Computed values

formula, space group, system, theory, remark, result
Hf2TiC2, No. 12, "(001)-oriented surface, slab thickness = 5.9 Å", PBEsol, -, γ_surf 2.25 J/m²
enargite-type Cu3PS4, -, "Te-on-Cu substitution (site 1 of 2), substituted fraction x = 1/12", MACE-MPA-0 (machine-learned potential), -, substitutional energy 2.51 eV
HfTaN, No. 129, "(100)-oriented surface, slab thickness = 6.5 Å", r2SCAN+D3(BJ)+SOC, -, work function 3.38 eV
Pt2SnBi, No. 187, "neutral Bi antisite on the Pt site, 32-atom host supercell", r2SCAN, -, mean outward displacement of first-shell atoms from the defect site 0.164 Å; largest displacement of a host atom 0.227 Å
YNiO3, Pnma, -, PBEsol, -, theoretical electronic band gap 0.00 eV
K3NiO2, No. 136, "(100)-oriented surface, slab thickness = 6.0 Å", PBEsol, -, work function 1.86 eV
Zr2TaGe2, P4/mbm, "(100) surface, 10.4 Å film", WC, -, theoretical electronic band gap 0.00 eV
HfSnTaSe6, No. 146, -, SCAN+rVV10, -, formation enthalpy -0.84 eV atom⁻¹
MgCo5Ga4, No. 123, "(101)-oriented surface, slab thickness = 11.2 Å", GAM, -, maximum local spin moment 1.796 μB
V2MoS6, No. 12, "nanosheet, 1 ML", r2SCAN+D3(BJ), -, work function 5.77 eV
Sr2NiGe, No. 160, "Al-on-Ge substitution, substituted fraction x = 1/7", MACE-MPA-0 (machine-learned potential), -, substitutional energy 0.88 eV
PtIn2, -, "(101)-oriented slab, t ≈ 11 Å, outermost In atoms replaced with Cd", PBEsol, -, work function 4.40 eV
TiMoCu, P4/nmm, "(100) surface, 4.7 Å film", LDA, doubtful: it includes the strain energy of another functional's geometry, γ_surf 2.86 J/m²
V2IrTe6, No. 12, "(110)-oriented surface, slab thickness = 7.7 Å", HSE06, doubtful: it includes the strain energy of another functional's geometry, γ_surf 0.78 J/m²
BeTlSbCl6, No. 143, "nanosheet, 1 ML", HSE06, -, conduction-band effective mass 4.68 m0
CaMg14Hf, No. 187, "Li-on-Mg substitution (next to 2 Ca and 10 Mg), substituted fraction x = 1/28", r2SCAN, -, lattice constant a 6.505 Å; unit cell dimension c 10.29 Å; average bond length at the dopant site (12 nearest neighbors) 3.229 Å; relative variation of the volume per atom -0.281 %
FePt4, No. 87, "(110)-oriented surface, slab thickness = 13.0 Å", HSE06, doubtful: it includes the strain energy of another functional's geometry, γ_surf 2.11 J/m²
In7P2As4Sb, No. 8, "Ga-on-In substitution (site 7 of 7), substituted fraction x = 1/21", LDA, doubtful: it includes the strain energy of another functional's geometry, substitutional energy -0.14 eV
In2PAs, No. 25, "neutral vacant In site (site 3 of 5), 32-atom host supercell", AM05, doubtful, total magnetization of the cell 0.937 μB
PtNiCu2Al6, No. 8, "Mn-on-Pt substitution, substituted fraction x = 1/4", SCAN+rVV10, -, N(E) within ~0.4 eV of E_F 0.242 states/eV per atom
Pb2Sn4Se5Te, No. 156, "Au-on-Sn substitution (site 2 of 4), substituted fraction x = 1/12", SG4, -, substitutional energy 1.55 eV
Ga8TeSe5S2, No. 6, -, rVV10, -, theoretical maximum gap around the Fermi energy 0.459 eV; theoretical HOMO-LUMO energy gap ΔE_HL 0.459 eV
SrNi2Sb2, P4/nmm, "neutral Ni vacancy (5-fold site), 30-atom cell", r2SCAN+rVV10, -, N(E) within ~0.4 eV of E_F 0.550 states/eV per atom
Ga3PAsSb, P21, "Te substituting for Sb, 1 in 8", PBEsol, doubtful, substitutional energy 0.13 eV